First-principles data

ferroelectric LiNbO₃, Cr_Nb; DD-RSH-CAM (remark: a charge may not be stable; this method missed its lab check on levels); 300 K emission peak width (FWHM) for capture of a CBM electron by the -1 charge state: 0.94 eV
baddeleyite (ZrO₂), Ti_Zr; HSE06 (remark: this method missed its lab check on levels); full width at half maximum of the emission band at 300 K for hole capture at charge -1: 0.68 eV
rutile SnO₂, Si_Sn; DD-RSH-CAM; 300 K emission peak width (FWHM) for capture of a CBM electron by the +1 charge state: 0.75 eV
α-NbO₂, H_O, on the 16f site with 3 Nb neighbours at a mean 2.04 Å; DD-RSH-CAM (remark: may be too shallow; a charge may not be stable; this method missed its lab check on levels); full width at half maximum of the emission band at 300 K for hole capture at charge 0: 0.48 eV